Calculated properties

| crystal | space group | functional | result |
|---|---|---|---|
| AgAl11O17 | Cmcm | r2SCAN meta-GGA | electron mass (along a) 0.63 m_e; electron mass (along b) 0.80 m_e; electron mass (along c) 0.83 m_e |
| tetragonal As1 Br2 N1 Zn4 | I-4 | r2SCAN meta-GGA | electron mass (in the ab plane) 0.18 m_e; electron mass (along c) 0.19 m_e |
| Ca7SiN6 | Pbcn | r2SCAN meta-GGA | electron mass (along c) 0.45 m_e; electron mass (along b) 0.45 m_e; electron mass (along a) 0.54 m_e |
| triclinic F6 Ge1 Rh1 | P-1 | r2SCAN meta-GGA | electron mass (along c) 2.4 m_e; electron mass (at 3° from a) 5.2 m_e; electron mass (at 3° from the normal to the ac plane) 18 m_e |
| monoclinic F6 K2 Pd1 Tl1 | C2/m | r2SCAN meta-GGA | electron mass (along c) 1.1 m_e; electron mass (along b) 2.7 m_e |
| tetragonal Ba1 Dy2 O5 Pd1 | P4/mbm | r2SCAN meta-GGA | electron mass (in the ab plane) 5.8 m_e; electron mass (along c) 1.8 m_e |
| tetragonal Ag2 F6 Mn1 | P4<sub>2</sub>/mnm | r2SCAN+U | electron mass (in the ab plane) 1.0 m_e |
| C4H2OS4 | P21/c | r2SCAN+rVV10 | electron mass (along b) 4.5 m_e; electron mass (at 12° from the normal to the ab plane) 7.7 m_e; electron mass (at 12° from a) 19 m_e |
| orthorhombic C2 Hg1 I1 K1 N2 | Cmcm | r2SCAN+rVV10 | electron mass (along c) 0.44 m_e; electron mass (along a) 0.69 m_e; electron mass (along b) 40 m_e |
| triclinic C<sub>26</sub>H<sub>28</sub>O<sub>2</sub>S<sub>4</sub> | P-1 | r2SCAN+rVV10 | electron mass (at 5° from b) 0.48 m_e; electron mass (along a) 3.1 m_e |
| Sr3Ag2Sc2O5S2 | I4/mmm | r2SCAN meta-GGA | electron mass (in the ab plane) 0.49 m_e; electron mass (along c) 0.95 m_e |
| orthorhombic Cd1 Cs2 H4 | Pnma | r2SCAN meta-GGA | electron mass (along a) 0.54 m_e; electron mass (along b) 0.55 m_e; electron mass (along c) 1.5 m_e |
| monoclinic C<sub>13</sub>H<sub>11</sub>BrN<sub>2</sub>O<sub>3</sub>S | P2<sub>1</sub> | r2SCAN+rVV10 | electron mass (along b) 6.0 m_e; electron mass (along a) 21 m_e |
| rhombohedral Ba1 Cr2 O8 Zn1 | R-3 | r2SCAN meta-GGA | electron mass (in the ab plane) 4.3 m_e; electron mass (along c) 40 m_e |
| orthorhombic Hg2 Mg1 S1 Se2 | Cmc2<sub>1</sub> | r2SCAN+rVV10 | electron mass (along a) 0.11 m_e; electron mass (along b) 0.11 m_e; electron mass (along c) 0.12 m_e |
| Hf2TiNi4Sb4 | I-42m | r2SCAN meta-GGA | electron mass (in the ab plane) 1.4 m_e; electron mass (along c) 0.56 m_e |